Task: estimate the DFT (r2SCAN) result for the Sc2BiTe (011) surface [Pbcm].
Answer: surface energy 0.79 J/m^2

Q: What does r2SCAN+rVV10 give for a (012)-oriented surface of RbCdBr3 (rubidium cadmium bromide) [Pnma]?
A: The surface energy is 0.31 J/m^2.

Task: estimate the DFT (r2SCAN) result for the (001) surface of Mn5Al [P2/m].
Answer: surface energy 1.73 J/m^2

Q: What does DFT (r2SCAN) give for the Zr5BN4 (310) surface [I4/m]?
A: The surface energy is 1.58 J/m^2.

Task: estimate the DFT (r2SCAN) result for the Ca4Al15 (0001) surface [R-3m] (another cut).
Answer: surface energy 0.58 J/m^2

Q: What does r2SCAN+rVV10 give for the ScMgAl2 (101) surface [P4/mmm]?
A: The surface energy is 1.63 J/m^2.

Q: What does r2SCAN+rVV10 give for the In5P3Te3 (100) surface [Pmm2]?
A: The surface energy is 0.61 J/m^2.

Q: What does r2SCAN+rVV10 give for the Ca2ZnAsN (11-2) surface [P21/m]?
A: The surface energy is 0.89 J/m^2.

Q: What does DFT (r2SCAN) give for the cubic lutetium pyrogermanate (110) surface (remark: may be polar)?
A: The surface energy is 1.78 J/m^2.

Task: estimate the DFT (r2SCAN) result for the Mn2ZnGa (001) surface [P4/mmm].
Answer: surface energy 1.64 J/m^2

Q: What does DFT (r2SCAN) give for the Bi5Ru2O12 (001) surface [C2/m] (remark: may be polar)?
A: The surface energy is 0.42 J/m^2.

Q: What does DFT (r2SCAN) give for the (103) surface of PdCu3Au4 [P4/mmm]?
A: The surface energy is 1.22 J/m^2.

Q: What does DFT (r2SCAN) give for the (10-11) surface of NaAsS2 [R-3]?
A: The surface energy is 0.15 J/m^2.

Task: estimate the r2SCAN+rVV10 result for the (10-17) surface of Sn4P3 [R-3m].
Answer: surface energy 0.60 J/m^2

Task: estimate the DFT (r2SCAN) result for a (001)-oriented surface of CuFeSe2 (copper iron selenide) [P-42m].
Answer: surface energy 0.37 J/m^2

Task: estimate the DFT (r2SCAN) result for the Fe6NiGaN2 (311) surface [Fm-3m].
Answer: surface energy 1.73 J/m^2

Task: estimate the DFT (r2SCAN) result for the (221) surface of Ti3Al2O [P4132].
Answer: surface energy 2.01 J/m^2

Task: estimate the DFT (r2SCAN) result for the Co3Al4 (0001) surface [R-3m].
Answer: surface energy 1.84 J/m^2

Task: estimate the DFT (r2SCAN) result for the Sc8ZrTi9B36 (0001) surface [R-3m].
Answer: surface energy 3.55 J/m^2

Task: estimate the r2SCAN+rVV10 result for the (210) surface of antiperovskite La3AlN [Pm-3m].
Answer: surface energy 1.20 J/m^2

Q: What does r2SCAN+rVV10 give for the Zr4GeC2 (001) surface [Cmcm]?
A: The surface energy is 2.21 J/m^2.

Q: What does DFT (r2SCAN) give for the lithium niobate-type magnesium metatitanate (11-20) surface?
A: The surface energy is 1.55 J/m^2.

Q: What does r2SCAN+rVV10 give for the AgBiTe (100) surface [C2/m]?
A: The surface energy is 0.27 J/m^2.

Q: What does r2SCAN+rVV10 give for the (101) surface of CaMgPb [Pnma]?
A: The surface energy is 0.83 J/m^2.

Q: What does DFT (r2SCAN) give for the Cd2Si2Sb3P (001) surface [C2] (remark: may be polar)?
A: The surface energy is 0.64 J/m^2.

Q: What does DFT (r2SCAN) give for the Sr2PdTl3 (11-2) surface [Cm]?
A: The surface energy is 0.61 J/m^2.

Q: What does DFT (r2SCAN) give for the (20-21) surface of Ti3SiN2 [P63/mmc]?
A: The surface energy is 1.81 J/m^2.

Q: What does DFT (r2SCAN) give for the CaZn2F6 (011) surface [Pnma]?
A: The surface energy is 0.67 J/m^2.

Q: What does r2SCAN+rVV10 give for the (01-18) surface of ZnAlSbTe [R3m]?
A: The surface energy is 0.61 J/m^2.

Task: estimate the DFT (r2SCAN) result for the Ag2CdSiTe4 (011) surface [Pc].
Answer: surface energy 0.19 J/m^2

Task: estimate the DFT (r2SCAN) result for the LaAl12 (301) surface [I4/mmm].
Answer: surface energy 1.00 J/m^2

Q: What does DFT (r2SCAN) give for the Ba2CoO4 (001) surface [Pnma]?
A: The surface energy is 0.58 J/m^2.